compound & space group & system & theory & remark & surface energy [J/m²] \\
\hline
Ni$_{2}$PtRu$_{3}$(100) surface & Pmma, No. 51 & thickness t = 7.4 Å & HSE06 hybrid DFT & doubtful: it includes the strain energy of another functional's geometry & 2.63 \\